At the r2SCAN+U level, monoclinic Li$_2$CoF$_4$ [C2/m] shows a d$_{NN}$(Li–F) of 1.90 Å and a d$_{NN}$(Co–F) of 2.00 Å.

According to r2SCAN meta-GGA, hexagonal PdZn$_2$Al [P6$_3$/mmc] has a d$_{NN}$(Pd–Al) of 2.44 Å and a d$_{NN}$(Pd–Zn) of 2.59 Å.

At the r2SCAN meta-GGA level, hexagonal BaZn$_2$Al$_3$ [P6/mmm] shows a d$_{NN}$(Zn–Al) of 2.70 Å and a d$_{NN}$(Ba–Zn) of 3.37 Å.

According to r2SCAN meta-GGA, monoclinic SrLa$_3$Cu$_4$O$_{10}$ [Pm] has a d$_{NN}$(Cu–O) of 1.85 Å, a d$_{NN}$(La–O) of 2.46 Å and a d$_{NN}$(Sr–O) of 2.57 Å.

According to r2SCAN meta-GGA, monoclinic PbAl$_2$Si$_2$O$_8$ [C2/c] has a d$_{NN}$(Si–O) of 1.60 Å, a d$_{NN}$(Al–O) of 1.72 Å and a d$_{NN}$(Pb–O) of 2.48 Å.

At the r2SCAN+U+rVV10 level, Tl2InVCl6 [P-1] shows a d$_{NN}$(V–Cl) of 2.39 Å, a d$_{NN}$(In–Cl) of 3.03 Å and a d$_{NN}$(Tl–Cl) of 3.20 Å.

According to r2SCAN meta-GGA, orthorhombic SrCu$_2$ZnGa [Imm2] has a d$_{NN}$(Cu–Ga) of 2.45 Å, a shortest Cu–Cu distance of 2.49 Å, a d$_{NN}$(Cu–Zn) of 2.51 Å and a d$_{NN}$(Sr–Zn) of 3.28 Å.

At the r2SCAN meta-GGA level, SrIn2Sn2 [I4/mmm] shows a shortest In–In distance of 2.78 Å, a d$_{NN}$(In–Sn) of 2.97 Å and a d$_{NN}$(Sr–Sn) of 3.80 Å.

At the r2SCAN meta-GGA level, monoclinic Li$_4$InSbO$_6$ [C2] shows a d$_{NN}$(Sb–O) of 1.99 Å, a d$_{NN}$(Li–O) of 2.08 Å and a d$_{NN}$(In–O) of 2.16 Å.

According to r2SCAN meta-GGA, orthorhombic ScZn$_3$ [Pnma] has a shortest Zn–Zn distance of 2.49 Å and a d$_{NN}$(Sc–Zn) of 2.83 Å.

According to r2SCAN+rVV10, C4H8ErNO8 [P21] has a d$_{NN}$(N–H) of 1.02 Å, a d$_{NN}$(H–C) of 1.10 Å, a d$_{NN}$(C–O) of 1.25 Å and a d$_{NN}$(Er–O) of 2.28 Å.

According to r2SCAN+rVV10, monoclinic ScI$_2$Cl [C2/m] has a d$_{NN}$(Sc–Cl) of 2.50 Å and a d$_{NN}$(Sc–I) of 2.87 Å.

According to r2SCAN+rVV10, orthorhombic Ca$_2$SnS$_4$ [Ama2] has a d$_{NN}$(Sn–S) of 2.38 Å and a d$_{NN}$(Ca–S) of 2.73 Å.

At the r2SCAN meta-GGA level, SrZnGe [P63/mmc] shows a d$_{NN}$(Zn–Ge) of 2.49 Å, a d$_{NN}$(Sr–Ge) of 3.36 Å and a d$_{NN}$(Sr–Zn) of 3.38 Å.

According to r2SCAN meta-GGA, monoclinic Al$_2$O$_3$ [Pm] has a d$_{NN}$(Al–O) of 1.72 Å.

According to r2SCAN meta-GGA, monoclinic Zr$_2$Ti$_4$C$_3$Sb$_3$ [C2/c] has a d$_{NN}$(Ti–C) of 2.16 Å, a d$_{NN}$(Zr–C) of 2.28 Å and a d$_{NN}$(Ti–Sb) of 2.93 Å.

According to r2SCAN meta-GGA, tetragonal TiMn$_4$Pd$_{15}$ [P4/mmm] has a shortest Pd–Pd distance of 2.73 Å, a d$_{NN}$(Ti–Pd) of 2.73 Å and a d$_{NN}$(Mn–Pd) of 2.75 Å.

At the r2SCAN+rVV10 level, monoclinic Ba$_2$SrSb$_2$ [P2$_1$/c] shows a d$_{NN}$(Sr–Sb) of 3.15 Å and a d$_{NN}$(Ba–Sb) of 3.47 Å.

At the r2SCAN+rVV10 level, triclinic AgTiPS$_5$ [P$\bar{1}$] shows a d$_{NN}$(P–S) of 1.97 Å, a d$_{NN}$(Ti–S) of 2.34 Å and a d$_{NN}$(Ag–S) of 2.42 Å.

According to r2SCAN meta-GGA, SrPtGa [P213] has a d$_{NN}$(Pt–Ga) of 2.44 Å and a d$_{NN}$(Sr–Pt) of 3.15 Å.

At the r2SCAN meta-GGA level, tetragonal Th$_2$BeC$_2$ [I4/mmm] shows a d$_{NN}$(Be–C) of 1.75 Å and a d$_{NN}$(Th–C) of 2.42 Å.

At the r2SCAN meta-GGA level, orthorhombic Fe$_2$AuO [Ima2] shows a d$_{NN}$(Fe–O) of 2.00 Å and a d$_{NN}$(Fe–Au) of 2.66 Å.

According to r2SCAN meta-GGA, Ag8Sb [I4/mmm] has a shortest Ag–Ag distance of 2.85 Å and a d$_{NN}$(Ag–Sb) of 2.97 Å.

According to r2SCAN+U+rVV10, monoclinic Cs$_2$CaCrI$_6$ [C2/m] has a d$_{NN}$(Cr–I) of 2.80 Å, a d$_{NN}$(Ca–I) of 3.07 Å and a d$_{NN}$(Cs–I) of 3.93 Å.

According to r2SCAN+U, tetragonal MnFeCrO$_4$ [P4$_1$22] has a d$_{NN}$(Cr–O) of 2.00 Å, a d$_{NN}$(Mn–O) of 2.02 Å and a d$_{NN}$(Fe–O) of 2.03 Å.

According to r2SCAN+U, CuCoFeF6 [P42nm] has a d$_{NN}$(Cu–F) of 1.94 Å, a d$_{NN}$(Co–F) of 1.98 Å and a d$_{NN}$(Fe–F) of 1.98 Å.

According to r2SCAN+U, triclinic Ag$_2$Cu$_4$F$_9$ [P$\bar{1}$] has a d$_{NN}$(Cu–F) of 1.87 Å and a d$_{NN}$(Ag–F) of 2.30 Å.

According to r2SCAN meta-GGA, orthorhombic ScSn$_5$ [Cmmm] has a d$_{NN}$(Sc–Sn) of 3.12 Å and a shortest Sn–Sn distance of 3.13 Å.

According to r2SCAN meta-GGA, orthorhombic PaNH$_2$ [Pmmn] has a shortest H–H distance of 1.97 Å, a d$_{NN}$(Pa–H) of 2.25 Å and a d$_{NN}$(Pa–N) of 2.31 Å.

At the r2SCAN meta-GGA level, tetragonal BaPd$_4$Bi$_2$ [I4/mcm] shows a shortest Pd–Pd distance of 2.83 Å, a d$_{NN}$(Pd–Bi) of 2.84 Å and a d$_{NN}$(Ba–Pd) of 3.36 Å.

At the r2SCAN meta-GGA level, orthorhombic Zr$_3$CoN [Cmcm] shows a d$_{NN}$(Zr–N) of 2.28 Å and a d$_{NN}$(Zr–Co) of 2.63 Å.

According to r2SCAN meta-GGA, tetragonal Ir$_2$FeGa [I4/mmm] has a d$_{NN}$(Ir–Fe) of 2.61 Å and a d$_{NN}$(Ir–Ga) of 2.61 Å.